DFT results

According to r2SCAN+rVV10, a Rh(111) coating on antifluorite-structured Li2O(110) (remark: this method failed a lab check: a work of adhesion's change between two substrates) has a separation work of 1.49 J m-2, a work of adhesion (limited to the metal's work of cohesion) of 1.49 J m-2 and an angle of contact of 116 °. According to r2SCAN+rVV10, Bi2OS2(001) (P4/nmm) on a BaTiO3(11-20) (R3m) substrate has an ideal work of separation (W_sep) of 0.58 J m-2, a shortest interatomic distance across the interface of 2.59 Å and an interface dipole potential of 0.68 eV. At the r2SCAN+rVV10 level, MoS2(0001) (P6_3/mmc) on a SnWO4(010) (Pnna) substrate shows an ideal work of separation (W_sep) of 0.21 J m-2, a shortest interatomic distance across the interface of 3.41 Å and an interface dipole potential of 0.11 eV. According to r2SCAN+rVV10, Pd2Si(0001) (P-62m) on a WS2(0001) (P6_3/mmc) substrate (remark: this method failed a lab check: work of separation) has an ideal work of separation (W_sep) of 1.02 J m-2. According to r2SCAN+rVV10, V2AlC(0001) (P6_3/mmc) on a MoS2(0001) (R3m) substrate (remark: this method failed a lab check: work of separation) has an ideal work of separation (W_sep) of 2.27 J m-2. According to r2SCAN+rVV10, Ti3Se4(10-10) (P6_3/m) on an YNi2(110) (Fd-3m) substrate has an ideal work of separation (W_sep) of 2.13 J m-2, a shortest interatomic distance across the interface of 2.29 Å and a work function difference (Ti3Se4 minus YNi2) of 0.69 eV. According to r2SCAN+rVV10, F-43m BAs(110) on R-3m CsICl2(10-11) has an ideal work of separation (W_sep) of 0.98 J m-2, a shortest interatomic distance across the interface of 1.86 Å and an interface dipole potential of -0.38 eV. According to r2SCAN+rVV10, AlInP2(100) (P-4m2) [zincblende (110)] on an InN(11-20) (P6_3mc) substrate has an ideal work of separation (W_sep) of 1.80 J m-2, a shortest interatomic distance across the interface of 1.81 Å and an interface dipole potential of 1.03 eV. According to r2SCAN+rVV10, Pt(111) (Fm-3m) on an InP(111)B (F-43m) substrate (remark: this method failed a lab check: work of separation) has an ideal work of separation (W_sep) of 2.87 J m-2. At the r2SCAN+rVV10 level, W(110) on Sc-ended ScB2(11−21) (aluminium diboride structure) shows a separation work of 3.03 J m-2, a work of adhesion (limited to the metal's work of cohesion) of 3.03 J m-2, an angle of contact of 103 ° and an interfacial distance of 1.94 Å. According to r2SCAN+rVV10, NiAl(110) (Pm-3m) on an AgAlTe2(110) (I-42d) substrate (remark: this method failed a lab check: work of separation) has an ideal work of separation (W_sep) of 1.21 J m-2. According to r2SCAN+rVV10, Mo2N(001) (I4_1/amd) on a CaSnF6(11-20) (R-3) substrate (remark: this method failed a lab check: work of separation) has an ideal work of separation (W_sep) of 1.90 J m-2.